{"formula": "reaction Ta(CH3NCH2)(N(CH3)2)4* → Ta(N(CH3)2)4* + CH3NCH2* on Si-terminated TaSi2(10-12)", "xc": "harmonic transition-state theory on optB88-vdW//rev-vdW-DF2", "remark": "the same calculation in rev-vdW-DF2 missed its lab check on barriers; an earlier saddle may be higher", "log10 of the forward rate constant in s⁻¹ (200 °C)": 1.2, "log10 of the forward rate constant in s⁻¹ (300 °C)": 3.2, "log10 of the forward rate constant in s⁻¹ (400 °C)": 4.6, "log10 of the backward rate constant in s⁻¹ (300 °C, per site at unit coverages)": -7.9}
{"formula": "HfCuGa", "sg": "P6₃/mmc, hexagonal", "case": "r2SCAN-relaxed structure", "xc": "PBEsol", "remark": "the lattice has imaginary phonons at 295 K in one or more functionals", "mean Fermi velocity [×10⁵ m/s]": 4.76}